DFT results

DFT-PBEsol predicts that SnSiNi6Ge4 (P6/mmm) has a density of 7.761 g/cm³, a mean distance to the nearest neighbour of 2.433 Å, a lattice constant a of 5.015 Å, a lattice constant c of 7.755 Å and a mean distance from the Ni site to its 10 nearest neighbours of 2.472 Å. r2SCAN+rVV10 predicts that HfS5SeSn2 (Cm) has a theoretical band gap of 0.87 eV.